Calculated properties

Task: estimate the ωB97X-D3(BJ) result for the gas-phase reaction Al(CH3CH(CH3)O)(CH3)2 + Si(OH)(OSiH3)3 → Al(OSi(OSiH3)3)(CH3CH(CH3)O)(CH3) + CH4 (second reactant: a molecular model of a lone silanol; surface modeled: silica).
Answer: entropy of activation at 298 K and 1 bar (singlet pathway, from separated reactants) -260.8 J/(mol K) and zero-point energy of the singlet transition state relative to the separated reactants 2.1 kJ mol⁻¹

Task: estimate the r2SCAN on HSE06 geometries result for the N–vacancy complex (N<sub>O</sub>–V<sub>O</sub>) in alpha-Al<sub>2</sub>O<sub>3</sub> (space group R-3c) (charge +2, spin 1/2, about C1 symmetry, nucleus: Al with 4 O at 1.75 to 1.96 Å and 1 N at 1.86 Å, 1.86 Å from the atom with the most spin) (remark: the isotropic part lacks core polarization).
Answer: ²⁷Al Fermi contact coupling A<sub>iso</sub> -33.5 MHz and ²⁷Al anisotropic hyperfine constant b (A∥ = a + 2b) 0.83 MHz

Task: estimate the r2SCAN with semicore states result for an O atom (bonded to 2 In and 2 Zn at 1.94 to 2.15 Å) in a-In-Zn-O (cation ratio In:Zn = 1:3) (defect-free, quenched sample 4) (remark: such values missed their lab check; a learned potential made the glass; the sign means little, as η is near 1).
Answer: C_Q(¹⁷O) -2.01 MHz

Task: estimate the RPBE//r2SCAN+rVV10 result for the etch reaction Cu(s) + Htfac(g) → Cu(tfac)(g) + 0.5 H2(g) (tfac = trifluoroacetylacetonate) of bulk Cu (space group Fm-3m) (remark: only r2SCAN+rVV10 has a lab check's verdict).
Answer: ΔE<sub>rxn</sub> per atom removed (overall reaction) 1.88 eV